1. a regular Ge-Ge bond near the interface of nitrided GeO2 on Ge(001), 1.1 Å into the Ge from interface 2, at a site bonded to 3 Ge + 1 N: HISS (remark: one site in one model; shallow levels aren't counted) single stable charge state over the full range of E<sub>F</sub> in the Ge gap 0.00 e